DFT results

Crystal; Space group; Method; net magnetization [μB per atom]
tetragonal Th2Ti2Sn2O3; I4/mmm, No. 139; DFT-r2SCAN; 0.00
La2Ti3O9; P-3m1; DFT-r2SCAN; 0.00
tetragonal LaLuIr4P4; P4/mmm, No. 123; DFT-r2SCAN; 0.00
rhombohedral HgReCl6; R-3, No. 148; r2SCAN+rVV10; 0.00
orthorhombic Cs2PdSb2; Cmcm, No. 63; HSEsol; 0.00
orthorhombic Cs2La2CoS5; Cmcm, No. 63; r2SCAN+rVV10; 0.00
triclinic Rb3SbBrCl5; P1, No. 1; r2SCAN+rVV10; 0.00
monoclinic LiF·2H2O; C2, No. 5; r2SCAN+rVV10; 0.00
V8O9; Cm; r2SCAN+U; 0.00
orthorhombic HfNb2B2C; Cmmm, No. 65; DFT-r2SCAN; 0.00
KBaCd2Tl2; P63/mmc; DFT-r2SCAN; 0.07
tetragonal NaSn2I5; I4/mcm, No. 140; r2SCAN+rVV10; 0.00